Calculated properties

[DFT-HSE06] Sc₂O₃ (space group Pbca, no. 61): effective mass of electrons = 2.39 m_e
[DFT-PBEsol] MgZnS₂ (space group Pmc2₁, no. 26), -3.6% axial strain along [010] at fixed cross-section: reciprocal of the direction-averaged inverse hole effective mass = 0.603 m_e, strain energy = 9.183 meV atom⁻¹, uniaxial stress (tension positive) = -3.792 GPa
[HSEsol] WRu₄NiAl₂ (space group R3̄m, no. 166), ε_biax = -1.2% in the (101̄0) plane: calculated Eg = 0.0 eV
[DFT-r2SCAN] Co₃Al (space group P4/mmm, no. 123): mean density of states in a window of roughly ±0.2 eV centred on EF = 0.469 states/eV per atom, spin polarization near the Fermi level = -33.91 %, maximum local spin moment = 2.115 Bohr magnetons
[DFT-r2SCAN] C40 VSi2 (space group P6222), -2% uniaxial strain along [0001]: mean strain normal to the load axis = 0.344 %
[DFT-HSE06] ZnSc₃AsTe₄ (space group P1, no. 1): calculated Eg = 2.3 eV
[PET-MAD-S 1.6 (machine-learned potential)] Zn₃SeTe₂ (space group Cc, no. 9): Hill-averaged shear modulus GH = 25.59 GPa, polycrystalline Young's modulus (Hill) = 65.66 GPa, ν (Hill average) = 0.283, aggregate compressional wave velocity VP = 3.905 km/s, vt (polycrystal) = 2.148 km/s, Debye temperature ΘD from the average sound velocity = 239.2 K
[MACE-MPA-0 (machine-learned potential)] CaCdOS (space group P63mc): atomic volume = 20 A^3/atom